{"formula": "AgCoS2", "sg": "P63/mmc", "case": "on the lattice of AgMnS2", "xc": "DFT (PBEsol)", "optical reflectivity at a wavelength of 589 nm [%]": 43.94, "refractive index at a wavelength of 589 nm": 3.538, "extinction coefficient at 589 nm": 2.157, "refractive index at a wavelength of 193 nm": 1.459, "extinction coefficient at 193 nm": 1.427}
{"formula": "Ta₅Nb₃Mn₄In₄", "sg": "I4mm, tetragonal", "case": "at 2.5 GPa", "xc": "DFT (PBEsol)", "optical reflectivity at a wavelength of 589 nm [%]": 60.17, "refractive index at a wavelength of 589 nm": 4.406, "extinction coefficient at 589 nm": 3.876, "refractive index at a wavelength of 193 nm": 1.247, "extinction coefficient at 193 nm": 2.861}
{"formula": "AlW₄Mo₅", "sg": "P4/mmm, tetragonal", "xc": "LAK", "optical reflectivity at a wavelength of 589 nm [%]": 61.10, "refractive index at a wavelength of 589 nm": 3.619, "extinction coefficient at 589 nm": 3.984, "refractive index at a wavelength of 193 nm": 1.359, "extinction coefficient at 193 nm": 3.374}
{"formula": "Cs₂Zn₂SbP", "sg": "P6̄m2, hexagonal", "case": "constrained to the Cs₂Zn₂AsP lattice", "xc": "DFT (PBEsol)", "optical reflectivity at a wavelength of 589 nm [%]": 31.60, "refractive index at a wavelength of 589 nm": 3.270, "extinction coefficient at 589 nm": 0.944, "refractive index at a wavelength of 193 nm": 1.281, "extinction coefficient at 193 nm": 1.738}
{"formula": "Ag₈Al", "sg": "C2/m, monoclinic", "xc": "DFT (PBEsol)", "remark": "doubtful", "optical reflectivity at a wavelength of 589 nm [%]": 90.80, "refractive index at a wavelength of 589 nm": 0.379, "extinction coefficient at 589 nm": 3.820, "refractive index at a wavelength of 193 nm": 0.917}
{"formula": "YAu₄Li₂", "sg": "I4/mmm, tetragonal", "xc": "DFT (r2SCAN)", "optical reflectivity at a wavelength of 589 nm [%]": 50.96, "refractive index at a wavelength of 589 nm": 2.562, "extinction coefficient at 589 nm": 2.865, "refractive index at a wavelength of 193 nm": 1.085, "extinction coefficient at 193 nm": 1.807}
{"formula": "GeSn6C", "sg": "Amm2", "xc": "DFT (PBEsol)", "optical reflectivity at a wavelength of 589 nm [%]": 43.87, "refractive index at a wavelength of 589 nm": 4.112, "extinction coefficient at 589 nm": 1.780, "refractive index at a wavelength of 193 nm": 0.703, "extinction coefficient at 193 nm": 2.163}
{"formula": "KAgCl₃", "sg": "C2/c, monoclinic", "xc": "DFT (PBEsol)", "remark": "doubtful: two programs disagree under PBEsol", "optical reflectivity at a wavelength of 589 nm [%]": 10.09}
{"formula": "TiIrSi", "sg": "Pnma, orthorhombic", "case": "at 5 GPa", "xc": "DFT (r2SCAN)", "optical reflectivity at a wavelength of 589 nm [%]": 51.39, "refractive index at a wavelength of 589 nm": 3.638, "extinction coefficient at 589 nm": 2.902, "refractive index at a wavelength of 193 nm": 1.943, "extinction coefficient at 193 nm": 2.174}
{"formula": "Y6OsO12", "sg": "R-3", "xc": "DFT (r2SCAN)", "optical reflectivity at a wavelength of 589 nm [%]": 16.75, "refractive index at a wavelength of 589 nm": 2.330, "extinction coefficient at 589 nm": 0.325, "refractive index at a wavelength of 193 nm": 2.682, "extinction coefficient at 193 nm": 0.587}
{"formula": "B2 NiTi", "sg": "Pm-3m", "case": "at 4 GPa", "xc": "DFT (LDA)", "optical reflectivity at a wavelength of 589 nm [%]": 35.97, "refractive index at a wavelength of 589 nm": 3.277, "extinction coefficient at 589 nm": 1.475, "refractive index at a wavelength of 193 nm": 0.948, "extinction coefficient at 193 nm": 1.826}
{"formula": "Hf2Ag5", "sg": "I4/mmm", "xc": "DFT (PBEsol)", "optical reflectivity at a wavelength of 589 nm [%]": 61.45, "refractive index at a wavelength of 589 nm": 2.558, "extinction coefficient at 589 nm": 3.726, "refractive index at a wavelength of 193 nm": 1.156, "extinction coefficient at 193 nm": 1.571}
{"formula": "Ga₂Al₃B₃As₈", "sg": "P6̄m2, hexagonal", "xc": "r2SCAN+D3(BJ)", "optical reflectivity at a wavelength of 589 nm [%]": 28.11, "refractive index at a wavelength of 589 nm": 2.171, "extinction coefficient at 589 nm": 1.423, "refractive index at a wavelength of 193 nm": 1.522, "extinction coefficient at 193 nm": 2.263}
{"formula": "AuSbAs", "sg": "P2₁3, cubic", "case": "at 2 GPa", "xc": "DFT (r2SCAN)", "optical reflectivity at a wavelength of 589 nm [%]": 58.90, "refractive index at a wavelength of 589 nm": 3.838, "extinction coefficient at 589 nm": 3.734, "refractive index at a wavelength of 193 nm": 1.185, "extinction coefficient at 193 nm": 2.051}
{"formula": "Hf₃NbC₂Si₂", "sg": "P6̄m2, hexagonal", "xc": "DFT (r2SCAN)", "optical reflectivity at a wavelength of 589 nm [%]": 50.22, "refractive index at a wavelength of 589 nm": 3.461, "refractive index at a wavelength of 193 nm": 2.037, "extinction coefficient at 193 nm": 2.012}
{"formula": "TaMoN", "sg": "P4/nmm, tetragonal", "case": "[001] axis strained uniaxially by +1%", "xc": "DFT (PBEsol)", "optical reflectivity at a wavelength of 589 nm [%]": 46.67, "refractive index at a wavelength of 589 nm": 3.465, "extinction coefficient at 589 nm": 2.460, "refractive index at a wavelength of 193 nm": 1.433, "extinction coefficient at 193 nm": 2.318}
{"formula": "InGa₃NSb₃", "sg": "P3m1, trigonal", "xc": "r2SCAN-L", "optical reflectivity at a wavelength of 589 nm [%]": 38.72, "refractive index at a wavelength of 589 nm": 4.069, "extinction coefficient at 589 nm": 0.931, "refractive index at a wavelength of 193 nm": 0.978, "extinction coefficient at 193 nm": 2.159}
{"formula": "TiW₂Al₆", "sg": "C222, orthorhombic", "xc": "DFT (r2SCAN)", "optical reflectivity at a wavelength of 589 nm [%]": 46.07, "refractive index at a wavelength of 589 nm": 2.645, "extinction coefficient at 589 nm": 2.516, "refractive index at a wavelength of 193 nm": 2.058, "extinction coefficient at 193 nm": 3.133}
{"formula": "VW2", "sg": "P21/m", "xc": "rMS-RPBEl", "optical reflectivity at a wavelength of 589 nm [%]": 57.06, "extinction coefficient at 589 nm": 3.517, "refractive index at a wavelength of 193 nm": 1.144, "extinction coefficient at 193 nm": 3.127}
{"formula": "Sr₃TiFe₂O₉", "sg": "P4/mmm, tetragonal", "xc": "DFT (r2SCAN)", "remark": "doubtful: two programs disagree under PBEsol", "optical reflectivity at a wavelength of 589 nm [%]": 34.13, "extinction coefficient at 589 nm": 1.610}
{"formula": "TaRu", "sg": "P4/mmm, tetragonal", "case": "-1% (100) biaxial strain", "xc": "TM", "optical reflectivity at a wavelength of 589 nm [%]": 50.30, "refractive index at a wavelength of 589 nm": 4.100, "extinction coefficient at 589 nm": 2.643, "refractive index at a wavelength of 193 nm": 1.345, "extinction coefficient at 193 nm": 3.251}
{"formula": "orthorhombic MgSiN2", "sg": "Pna21", "case": "at 2 GPa", "xc": "HSE06+BSE", "optical reflectivity at a wavelength of 589 nm [%]": 13.11, "refractive index at a wavelength of 589 nm": 2.135}
{"formula": "Hg₃S₂Se", "sg": "P6₃mc, hexagonal", "case": "at 2 GPa", "xc": "DFT (r2SCAN)", "optical reflectivity at a wavelength of 589 nm [%]": 25.88, "refractive index at a wavelength of 589 nm": 2.934, "extinction coefficient at 589 nm": 0.597, "refractive index at a wavelength of 193 nm": 2.736, "extinction coefficient at 193 nm": 1.335}
{"formula": "ZrCuGe", "sg": "P4/nmm, tetragonal", "xc": "DFT (LDA)", "optical reflectivity at a wavelength of 589 nm [%]": 51.11, "refractive index at a wavelength of 589 nm": 3.750, "extinction coefficient at 589 nm": 2.849, "refractive index at a wavelength of 193 nm": 1.759, "extinction coefficient at 193 nm": 2.603}